First-principles data

Mn2FeSn3 (Cmmm); DFT (PBEsol); E_f: -0.08 eV per atom
CdZnCe (P6̄2m); HSE06 hybrid DFT; N(E) within ~0.2 eV of E_F: 0.568 states/eV per atom; spin polarisation near the Fermi level: -2.05 %; highest spin magnetic moment among all atomic sites: 1.017 μ_B
SnRh₂Ba (P6₃/mmc), -2% equibiaxial strain in (101̄0); DFT (PBEsol); N(E) within ~0.2 eV of E_F: 0.643 states/eV per atom; strain energy per atom: 7.034 meV atom⁻¹; mean in-plane stress σ_∥ (positive = tensile): -2.426 GPa
AlMg₈ (I4/mmm); HSE06 hybrid DFT; mean atomic volume: 22.1 Å3/atom
Sn₂HfSe₆, sheet; DFT (PBEsol) (remark: doubtful: the gap is so narrow that the bands may be inverted); hole effective mass m_h* harmonically averaged over directions: 0.257 m_0
LuGdO₃ (P6₃/mmc), at the lattice parameters of GdScO₃; HSE06 hybrid DFT; total magnetic moment per atom: 1.40 μB per atom
CHN5O3 (Cc), -2.4% uniaxial strain along [001], other dimensions held; r2SCAN+rVV10; hole effective mass m_h* harmonically averaged over directions: 4.268 m_0
Re₂Nb₂S₇Te (Pm), +0.5% axial strain in the [010] direction; rVV10; computed direct band gap: 0.993 eV
Al₄CN₂Se (I4̄2m); DFT (PBEsol); electron band mass: 0.20 m_0
Cu₃AsS₄ (P4̄3m), +3% axial strain in the [001] direction; MACE-MPA-0 (machine-learned potential); strain energy per atom: 1.901 meV atom⁻¹; σ (uniaxial, tension positive): 1.119 GPa
Pd (Fm-3m); DFT-LDA; mean Fermi velocity ⟨v_F⟩: 3.081 10⁵ m/s; G_VRH: 57.18 GPa; aggregate Young's modulus Y (VRH): 158.2 GPa; ΔE relative to P63/mmc: -13.38 meV atom⁻¹; Poisson's ratio (Hill): 0.383; polycrystalline longitudinal sound velocity: 4.927 km s⁻¹ [measured: shear modulus = 43 GPa (polycrystal), Young's modulus = 121 GPa (isotropic mean value), Poisson's ratio = 0.38, longitudinal speed of sound = 4.68 km/s]
Mo₂ZnMgN₄ (P3̄m1), [0001] axis strained by -3.6%, remaining dimensions unchanged; PET-OMat-S (machine-learned potential); strain energy per atom: 24.60 meV atom⁻¹; σ (uniaxial, tension positive): -22.72 GPa